## amorphous phase of In-Ga-Zn-O with 1:4:1 cation stoichiometry, Ga atom (neighbours O at 1.79, 1.81 and 1.86 Å; H at 1.71 Å; nearest metal Zn at 3.05 Å; 1.71 Å from the defect) at an O vacancy holding one H (charge +1; as H on metal; the missing O was bonded to 1 In, 1 Ga and 1 Zn; nearest metals Ga at 1.9 Å, In at 2.1 Å, Zn at 2.2 Å, Ga at 3.5 Å and Zn at 3.6 Å)
LAK ΔSCF on r2SCAN geometries results
remark: not checked against measurements; a learned potential made the glass; without the cell's charged background, about 0.2 eV higher per unit of positive charge
Ga 2p core-level binding energy shift relative to the Ga average in the defect-free film: 0.05 eV

## zincblende gallium arsenide (#216), C–S defect pair (C_As–S_As), charge 0, atom: Ga with 1 C at 2.02 Å, 2 As at 2.49 Å and 1 S at 2.69 Å, 2.0 Å from the defect
r2SCAN ΔSCF results
remark: such values missed their lab check, which had only other elements; one k-point can split like atoms by about 0.3 eV
Ga 2p core-level shift (CLS) referenced to the ideal bulk crystal: 0.30 eV
Ga 2p BE shift due to initial-state effects, relative to the perfect lattice: 0.17 eV
ΔE_B(Ga 2p) due to final-state effects (vs. the pristine host): 0.13 eV

## amorphous phase of In-Ga-Zn-O with 3:2:1 cation stoichiometry, Ga atom (with a share of the trapped electrons; neighbours O at 1.89, 1.90 and 1.93 Å; nearest metal Zn at 2.53 Å; 1.65 Å from the defect) at an O vacancy (charge 0; the missing O was bonded to 1 In, 1 Ga and 1 Zn; nearest metals Zn at 1.5 Å, Ga at 1.7 Å, In at 2.5 Å, In at 3.1 Å and Ga at 3.4 Å)
HSE06 ΔSCF on r2SCAN geometries results
remark: not checked against measurements; a learned potential made the glass
Ga 2p core-level binding energy shift relative to the Ga average in the defect-free film: -0.56 eV

## amorphous In-Ga-Zn oxide (In:Ga:Zn = 2:3:1), Ga atom (with a share of the trapped electrons; neighbours O at 1.81, 1.91 and 1.95 Å; nearest metal In at 2.57 Å; 3.46 Å from the defect) at interstitial H (charge -1; as a hydroxyl; nearest metals Ga at 2.3 Å, Zn at 2.5 Å, Zn at 2.8 Å, Ga at 2.9 Å and In at 2.9 Å)
r2SCAN ΔSCF results
remark: not checked against measurements; a learned potential made the glass; it may ionize in a larger cell; metals trap two of the electrons, and in HSE06 such forms are almost never as stable as charge +1; without the cell's charged background, about 0.2 eV higher per unit of positive charge
Ga 2p core-level binding energy shift relative to the Ga average in the defect-free film: -0.96 eV

## amorphous phase of In-Ga-Zn-O with 3:1:1 cation stoichiometry, Ga atom (with a share of the trapped electrons; neighbours O at 1.84, 1.87 and 1.87 Å; nearest metal In at 2.60 Å; 3.5 Å from the defect) at an O vacancy holding one H (charge -1; as H on metal; the missing O was bonded to 4 In; nearest metals In at 2.2 Å, In at 2.3 Å, In at 2.5 Å, In at 2.6 Å and Ga at 3.5 Å)
HSE06 ΔSCF on r2SCAN geometries results
remark: not checked against measurements; a learned potential made the glass; it may ionize in a larger cell; metals trap two of the electrons, and in HSE06 such forms are almost never as stable as charge +1; without the cell's charged background, about 0.2 eV higher per unit of positive charge
Ga 2p core-level binding energy shift relative to the Ga average in the defect-free film: -0.39 eV

## Si₃N₄ on polar GaN surfaces, Ga atom (bonded to 3 N at 1.87 to 1.89 Å and 1 H at 1.95 Å; bonded to the added H; 3.3 Å into the GaN from the interface at the N face (000-1) of GaN) at interstitial H (charge +1; 5.2 Å into the GaN from the interface at the N face (000-1) of GaN) in a stack
r2SCAN ΔSCF on HSE06 geometries results
remark: atoms' shifts narrowly missed their lab check; one small model of the interface
Ga 2p CLS vs. the mean BE in the defect-free GaN interior: 1.29 eV

## amorphous Ga-Zn mixed oxide with a molar Ga-to-Zn ratio of 2:1, Ga atom (neighbours O at 1.86, 1.87, 1.90 and 1.91 Å; nearest metal Ga at 2.87 Å; 2.28 Å from the defect) at an O vacancy (charge +2; the missing O was bonded to 2 Ga and 1 Zn; nearest metals Ga at 2.0 Å, Ga at 2.3 Å, Zn at 2.5 Å, Ga at 3.1 Å and Ga at 3.4 Å)
HSE06 ΔSCF on r2SCAN geometries results
remark: not checked against measurements; a learned potential made the glass; includes a lasting rearrangement of the glass; without the cell's charged background, about 0.2 eV higher per unit of positive charge
Ga 2p core-level binding energy shift relative to the Ga average in the defect-free film: 0.94 eV

## amorphous phase of In-Ga-Zn-O with 2:1:3 cation stoichiometry, nearest metal to an H on metal at interstitial H (charge -1)
LAK ΔSCF on r2SCAN geometries results
remark: not checked against measurements; a learned potential made the glass; without the cell's charged background, about 0.2 eV higher per unit of positive charge; some sites include a lasting rearrangement of the glass; most sites probably have a lower form
mean Ga 2p core-level binding-energy shift over 5 Ga sites (relative to the Ga mean in the defect-free film): -0.19 eV
Ga 2p XPS binding-energy shift from the element's average in the defect-free film (lowest of 5 sites occupied by Ga): -0.41 eV
Ga 2p BE shift vs. the defect-free film's Ga mean (highest of 5 sites occupied by Ga): 0.25 eV
mean In 3d core-level binding-energy shift over 6 In sites (relative to the In mean in the defect-free film): -0.16 eV
In 3d XPS binding-energy shift from the element's average in the defect-free film (lowest of 6 sites occupied by In): -0.35 eV
In 3d BE shift vs. the defect-free film's In mean (highest of 6 sites occupied by In): 0.00 eV

## amorphous InGaZn₄O₇ capped with amorphous HfO₂, Ga atom (bonded to 3 O at 1.81 to 1.84 Å and 1 N at 1.91 Å; bonded to the added N; 4.9 Å into the amorphous InGaZn4O7 from the interface) at N on O's site with added H (charge 0; 6.8 Å into the amorphous InGaZn4O7 from the interface) in a stack
HSE06 ΔSCF results
remark: atoms' shifts narrowly missed their lab check; one small model of the interface
ΔE_B(Ga 2p) relative to the same atom in the defect-free system: -0.12 eV

## amorphous Ga-Zn oxide (Ga:Zn = 5:1), Ga atom (neighbours O at 1.95, 1.98, 2.07, 2.12 and 2.13 Å; H at 1.71 Å; nearest metal Ga at 2.69 Å; 1.71 Å from the defect) at an O vacancy holding two H (charge 0; as two H on metals; the missing O was bonded to 3 Ga; nearest metals Ga at 1.7 Å, Ga at 1.9 Å, Ga at 2.1 Å, Zn at 2.9 Å and Ga at 3.0 Å)
LAK ΔSCF on r2SCAN geometries results
remark: not checked against measurements; a learned potential made the glass
Ga 2p core-level binding energy shift relative to the Ga average in the defect-free film: -0.17 eV

## amorphous In-Ga mixed oxide with a molar In-to-Ga ratio of 3:1, Ga atom (neighbours O at 1.83, 1.87 and 1.96 Å; H at 1.53 Å; nearest metal In at 3.04 Å; 1.53 Å from the defect) at an O vacancy holding two H (charge 0; as two H on metals; the missing O was bonded to 2 In and 2 Ga; nearest metals Ga at 1.8 Å, In at 2.3 Å, Ga at 2.5 Å, In at 2.6 Å and Ga at 3.5 Å)
HSE06 ΔSCF on r2SCAN geometries results
remark: not checked against measurements; a learned potential made the glass
Ga 2p core-level binding energy shift relative to the Ga average in the defect-free film: -0.37 eV

## amorphous Ga2O3, Ga atom (neighbours O at 1.85, 1.87, 2.00 and 2.30 Å; H at 1.58 Å; nearest metal Ga at 3.00 Å; 1.58 Å from the defect) at an O vacancy holding two H (charge 0; as two H on metals; the missing O was bonded to 3 Ga; nearest metals Ga at 1.8 Å, Ga at 1.9 Å, Ga at 2.0 Å, Ga at 2.8 Å and Ga at 3.2 Å)
r2SCAN ΔSCF results
remark: not checked against measurements; a learned potential made the glass
Ga 2p core-level binding energy shift relative to the Ga average in the defect-free film: -0.16 eV

## amorphous In-Ga oxide (In:Ga = 1:2), Ga atom (with a share of the trapped electrons; neighbours O at 1.88, 1.88 and 1.89 Å; nearest metal In at 2.61 Å; 3.06 Å from the defect) at interstitial H (charge -1; as a hydroxyl; nearest metals Ga at 2.3 Å, In at 2.5 Å, In at 2.5 Å, In at 2.8 Å and Ga at 3.1 Å)
r2SCAN ΔSCF results
remark: not checked against measurements; a learned potential made the glass; metals trap two of the electrons, and in HSE06 such forms are almost never as stable as charge +1; includes a lasting rearrangement of the glass; without the cell's charged background, about 0.2 eV higher per unit of positive charge
Ga 2p core-level binding energy shift relative to the Ga average in the defect-free film: -0.54 eV

## amorphous In-Ga mixed oxide with a molar In-to-Ga ratio of 1:5, Ga atom (neighbours O at 1.88, 1.88, 1.89 and 1.90 Å; nearest metal Ga at 2.97 Å; 3.92 Å from the defect) at an O vacancy (charge +2; the missing O was bonded to 3 Ga; nearest metals Ga at 1.9 Å, Ga at 1.9 Å, Ga at 2.0 Å, Ga at 3.5 Å and Ga at 3.6 Å)
r2SCAN ΔSCF results
remark: not checked against measurements; a learned potential made the glass; without the cell's charged background, about 0.2 eV higher per unit of positive charge
Ga 2p core-level binding energy shift relative to the Ga average in the defect-free film: 0.62 eV

## amorphous Ga-Zn mixed oxide with a molar Ga-to-Zn ratio of 1:1, nearest metal to an H on metal at interstitial H (charge -1)
r2SCAN ΔSCF results
remark: not checked against measurements; a learned potential made the glass; without the cell's charged background, about 0.2 eV higher per unit of positive charge; some sites include a lasting rearrangement of the glass; most sites probably have a lower form
mean Ga 2p core-level binding-energy shift over 9 Ga sites (relative to the Ga mean in the defect-free film): -0.26 eV
Ga 2p XPS binding-energy shift from the element's average in the defect-free film (lowest of 9 sites occupied by Ga): -0.49 eV
Ga 2p BE shift vs. the defect-free film's Ga mean (highest of 9 sites occupied by Ga): 0.18 eV

## zinc-blende GaP (F-43m), Ag on Ga's site, charge -2, atom: Ga with 4 P at 2.30 to 2.38 Å, 3.8 Å from the defect
r2SCAN ΔSCF results
remark: such values missed their lab check, which had only other elements; one k-point can split like atoms by about 0.3 eV
Ga 2p core-level shift (CLS) referenced to the ideal bulk crystal: -0.69 eV
Ga 2p BE shift due to initial-state effects, relative to the perfect lattice: -0.68 eV
ΔE_B(Ga 2p) due to final-state effects (vs. the pristine host): -0.01 eV

## amorphous phase of In-Ga-Zn-O with 5:1:3 cation stoichiometry, Ga atom (with a share of the trapped electrons; neighbours O at 1.87, 1.88 and 1.93 Å; nearest metal Zn at 2.46 Å; 1.42 Å from the defect) at an O vacancy (charge 0; the missing O was bonded to 1 In, 1 Ga and 1 Zn; nearest metals Ga at 1.4 Å, Zn at 1.6 Å, In at 2.1 Å, Zn at 3.3 Å and Zn at 3.4 Å)
LAK ΔSCF on r2SCAN geometries results
remark: not checked against measurements; a learned potential made the glass
Ga 2p core-level binding energy shift relative to the Ga average in the defect-free film: -0.63 eV

## amorphous In-Ga-Zn oxide (In:Ga:Zn = 1:2:1), Ga atom (with a share of the trapped electrons; neighbours O at 1.85, 1.87 and 1.87 Å; nearest metal Zn at 2.48 Å; 1.28 Å from the defect) at an O vacancy (charge 0; the missing O was bonded to 2 Ga and 2 Zn; nearest metals Ga at 1.3 Å, Zn at 1.8 Å, Zn at 2.0 Å, Ga at 2.4 Å and Ga at 3.2 Å)
r2SCAN ΔSCF results
remark: not checked against measurements; a learned potential made the glass; includes a lasting rearrangement of the glass
Ga 2p core-level binding energy shift relative to the Ga average in the defect-free film: -0.28 eV

## Al₂O₃/GaN(0001) stack, Ga atom (bonded to 4 N at 1.92 to 2.10 Å; 4.6 Å from the defect's centre; 1.5 Å into the GaN from the interface at the Ga face (0001) of GaN) at a Ga vacancy (charge -3; 6.1 Å into the GaN from the interface at the Ga face (0001) of GaN) in a stack
r2SCAN ΔSCF on HSE06 geometries results
remark: atoms' shifts narrowly missed their lab check; one small model of the interface; the glass has partly ordered
Ga 2p CLS vs. the mean BE in the defect-free GaN interior: -0.76 eV

## amorphous Ga-Zn mixed oxide with a molar Ga-to-Zn ratio of 1:5, Ga atom (with a share of the trapped electrons; neighbours O at 1.93, 1.96 and 2.03 Å; nearest metal Zn at 2.43 Å; 2.77 Å from the defect) at interstitial H (charge -1; as a hydroxyl; nearest metals Zn at 2.4 Å, Zn at 2.6 Å, Zn at 2.7 Å, Zn at 2.7 Å and Zn at 2.7 Å)
LAK ΔSCF on r2SCAN geometries results
remark: not checked against measurements; a learned potential made the glass; metals trap two of the electrons, and in HSE06 such forms are almost never as stable as charge +1; includes a lasting rearrangement of the glass; without the cell's charged background, about 0.2 eV higher per unit of positive charge
Ga 2p core-level binding energy shift relative to the Ga average in the defect-free film: -0.30 eV

## HfO₂/GaN(0001) stack, Ga atom (bonded to 4 N at 1.93 to 2.01 Å; 2.0 Å from the defect's centre; 1.5 Å into the GaN from the interface at the N face (000-1) of GaN) at an N dangling bond (backed by three Ga) (charge +1; 0.9 Å into the GaN from the interface at the N face (000-1) of GaN) in a stack
PBEsol ΔSCF on HSE06 geometries results
remark: atoms' shifts narrowly missed their lab check; one small model of the interface; the defect has rebonded away from its first site
ΔE_B(Ga 2p) relative to the same atom in the defect-free system: 0.17 eV
contribution of initial-state effects to the gallium 2p XPS shift compared with the same atom without the defect: 0.21 eV
final-state contribution to the Ga 2p core-level shift relative to the same atom without the defect: -0.04 eV

## amorphous Al2O3 on amorphous InGaZnO4, Ga atom (bonded to 4 O at 1.82 to 1.92 Å; 2.3 Å from the defect's centre; 1.2 Å into the amorphous InGaZnO4 from the interface) at an O vacancy with added H and F (charge +2; 0.6 Å into the amorphous InGaZnO4 from the interface) in a stack
PBEsol ΔSCF on HSE06 geometries results
remark: atoms' shifts narrowly missed their lab check; one small model of the interface; includes a wider rearrangement of the stack; an unsure alignment
ΔE_B(Ga 2p) relative to the same atom in the defect-free system: 0.49 eV
contribution of initial-state effects to the gallium 2p XPS shift compared with the same atom without the defect: 0.54 eV
final-state contribution to the Ga 2p core-level shift relative to the same atom without the defect: -0.05 eV

## amorphous InGaZnO₄ capped with amorphous SiO₂, Ga atom (bonded to 4 O at 1.83 to 1.90 Å; 2.4 Å from the defect's centre; 6.0 Å into the amorphous InGaZnO4 from the other interface) at an O vacancy with added H (charge +3; 6.3 Å into the amorphous InGaZnO4 from the interface) in a stack
r2SCAN ΔSCF on HSE06 geometries results
remark: atoms' shifts narrowly missed their lab check; one small model of the interface; includes a wider rearrangement of the stack; an unsure alignment; atoms move off their sites; the passivant doesn't stay bonded at the defect
ΔBE(Ga 2p) vs. the interior mean of defect-free amorphous InGaZnO₄: 0.62 eV

## amorphous HfO2 on amorphous In3GaZn2O8, Ga atom (bonded to 4 O at 1.80 to 1.94 Å; 3.7 Å from the defect's centre; 1.1 Å into the amorphous In3GaZn2O8 from the interface) at an O vacancy with added 2 H (charge +4; 0.3 Å into the amorphous In3GaZn2O8 from the interface) in a stack
PBEsol ΔSCF on HSE06 geometries results
remark: atoms' shifts narrowly missed their lab check; one small model of the interface; includes a wider rearrangement of the stack; the passivant doesn't stay bonded at the defect
ΔBE(Ga 2p) vs. the interior mean of defect-free amorphous In₃GaZn₂O₈: 0.75 eV
initial-state contribution to the Ga 2p core-level shift relative to the mean line position inside defect-free amorphous In₃GaZn₂O₈: 0.82 eV
screening contribution to the Ga 2p binding-energy shift with respect to the average inside the a-In₃GaZn₂O₈ without the defect: -0.07 eV

## amorphous Ga-Zn oxide (Ga:Zn = 1:2), Ga atom (neighbours O at 1.84, 1.86 and 1.87 Å; H at 1.66 Å; nearest metal Zn at 2.71 Å; 1.66 Å from the defect) at an O vacancy holding one H (charge +1; as H on metal; the missing O was bonded to 1 Ga and 2 Zn; nearest metals Ga at 1.7 Å, Zn at 1.9 Å, Zn at 3.3 Å, Zn at 3.3 Å and Ga at 3.3 Å)
r2SCAN ΔSCF results
remark: not checked against measurements; a learned potential made the glass; without the cell's charged background, about 0.2 eV higher per unit of positive charge
Ga 2p core-level binding energy shift relative to the Ga average in the defect-free film: 0.65 eV

## Si₃N₄ on polar Al₀.₂₅Ga₀.₇₅N surfaces, Ga atom (bonded to 3 N at 1.95 to 1.97 Å; 1.7 Å from the defect's centre; 0.6 Å into the Al0.25Ga0.75N from the interface at the metal face (0001) of Al0.25Ga0.75N) at an N vacancy (charge +1; 1.2 Å into the amorphous Si3N4 from the interface at the metal face (0001) of Al0.25Ga0.75N) in a stack
r2SCAN ΔSCF on HSE06 geometries results
remark: atoms' shifts narrowly missed their lab check; one small model of the interface
Ga 2p CLS vs. the mean BE in the defect-free Al₀.₂₅Ga₀.₇₅N interior: 0.46 eV

## Al₂SiO₅/GaN(0001) stack, Ga atom (bonded to 4 N at 1.93 to 1.99 Å; 3.4 Å from the defect's centre; 4.2 Å into the GaN from the interface at the N face (000-1) of GaN) at interstitial H (charge +1; 5.4 Å into the GaN from the interface at the N face (000-1) of GaN) in a stack
r2SCAN ΔSCF on HSE06 geometries results
remark: atoms' shifts narrowly missed their lab check; one small model of the interface
ΔE_B(Ga 2p) relative to the same atom in the defect-free system: 0.38 eV

## amorphous InGaZnO4 of low density (4.75 g/cm³), Ga atom (neighbours O at 1.86, 1.89 and 1.90 Å; H at 1.57 Å; nearest metal In at 3.00 Å; 1.57 Å from the defect) at an O vacancy holding one H (charge -1; as H on metal; the missing O was bonded to 2 In, 1 Ga and 1 Zn; nearest metals In at 1.7 Å, Ga at 2.0 Å, In at 2.4 Å, Zn at 2.7 Å and Zn at 3.4 Å)
r2SCAN ΔSCF results
remark: not checked against measurements; a learned potential made the glass; it may ionize in a larger cell; metals trap two of the electrons, and in HSE06 such forms are almost never as stable as charge +1; without the cell's charged background, about 0.2 eV higher per unit of positive charge
Ga 2p core-level binding energy shift relative to the Ga average in the defect-free film: 0.10 eV

## SiO₂ on polar GaN surfaces, Ga atom (bonded to 3 N at 1.96 to 2.00 Å; 0.0 Å from the defect's centre; 0.7 Å into the GaN from the interface at the Ga face (0001) of GaN) at a Ga dangling bond (backed by three N) (charge 0; spin moment 1 μB; 0.7 Å into the GaN from the interface at the Ga face (0001) of GaN) in a stack
HSE06 ΔSCF results
remark: atoms' shifts narrowly missed their lab check; one small model of the interface; the mean of any spin-split line
Ga 2p CLS vs. the mean BE in the defect-free GaN interior: -0.46 eV

## amorphous InGaZnO₄ capped with amorphous HfO₂, Ga atom (bonded to 4 O at 1.93 to 2.12 Å; 1.5 Å from the defect's centre; 1.8 Å into the amorphous InGaZnO4 from the interface) at an O vacancy (charge 0; 0.9 Å into the amorphous InGaZnO4 from the interface) in a stack
HSE06 ΔSCF results
remark: atoms' shifts narrowly missed their lab check; one small model of the interface
ΔE_B(Ga 2p) relative to the same atom in the defect-free system: -0.50 eV

## amorphous In-Ga mixed oxide with a molar In-to-Ga ratio of 1:1, Ga atom (neighbours O at 1.86, 1.88, 1.89, 1.97 and 1.98 Å; nearest metal Ga at 2.88 Å; 3.97 Å from the defect) at an O vacancy (charge +2; the missing O was bonded to 2 In and 1 Ga; nearest metals In at 2.1 Å, In at 2.7 Å, Ga at 3.0 Å, Ga at 3.0 Å and Ga at 3.2 Å)
r2SCAN ΔSCF results
remark: not checked against measurements; a learned potential made the glass; includes a lasting rearrangement of the glass; without the cell's charged background, about 0.2 eV higher per unit of positive charge
Ga 2p core-level binding energy shift relative to the Ga average in the defect-free film: -0.40 eV

## 4H-silicon carbide, Ga–vacancy defect pair (Ga_Si–v_C), 4H polytype, charge +1, on the C site with 4 Si at 1.89 Å and the Si site with 4 C at 1.89 to 1.90 Å, atom: Ga with 3 C at 1.97 Å, part of the defect
HSE06 ΔSCF on r2SCAN geometries results
remark: such values missed their lab check, which had only other elements
Ga 2p core-level binding energy shift relative to substitutional Ga on the Si site in charge state -1: 1.45 eV